{"compound": "wurtzite AlN with Ca on 16.7% of the cation sites and Ti on 16.7% of the cation sites", "system": "(0001) film at +2% biaxial strain, one quasi-random Al32Ca8Ti8N48 cell", "method": "LDA", "remark": "the same calculation in r2SCAN+rVV10 missed its lab check", "high-frequency dielectric constant perpendicular to the c axis": 5.67, "extraordinary component of the high-frequency dielectric tensor, E ∥ c": 5.94}
{"compound": "gadolinium-doped wurtzite Al₀.₆₇Sc₀.₃₃N (12.5% of cation sites)", "system": "stress-free, Al₂₆Sc₁₆Gd₆N₄₈ SQS supercell, one configuration", "method": "LDA", "remark": "the same calculation in r2SCAN+rVV10 missed its lab check", "high-frequency dielectric constant perpendicular to the c axis": 5.87, "extraordinary component of the high-frequency dielectric tensor, E ∥ c": 6.13}
{"compound": "gallium-doped wurtzite Al₀.₆₇Sc₀.₃₃N (16.7% of cation sites)", "system": "(0001) film, equibiaxial strain -2%, one SQS realization, cell contents Al₂₄Sc₁₆Ga₈N₄₈", "method": "r2SCAN", "remark": "the same calculation in r2SCAN+rVV10 missed its lab check", "high-frequency dielectric constant perpendicular to the c axis": 5.11, "extraordinary component of the high-frequency dielectric tensor, E ∥ c": 5.32}
{"compound": "scandium-doped wurtzite AlN (25% of cation sites)", "system": "(0001) film, equibiaxial strain -1%, one SQS realization, cell contents Al₃₆Sc₁₂N₄₈", "method": "r2SCAN+rVV10", "remark": "this method missed its lab check", "high-frequency dielectric constant perpendicular to the c axis": 4.77, "extraordinary component of the high-frequency dielectric tensor, E ∥ c": 4.99}